{"formula": "AsCs3O4", "sg": "Pnma", "xc": "r2SCAN meta-GGA", "rms displacement along one axis at 298 K (Cs) [Å]": 0.150, "rms displacement along one axis at 298 K (As) [Å]": 0.111, "rms displacement along one axis at 298 K (O) [Å]": 0.169}
{"formula": "BaIn4Ir", "sg": "Pmma", "xc": "r2SCAN meta-GGA", "rms displacement along one axis at 298 K (Ba) [Å]": 0.106, "rms displacement along one axis at 298 K (Ir) [Å]": 0.083, "rms displacement along one axis at 298 K (In) [Å]": 0.103}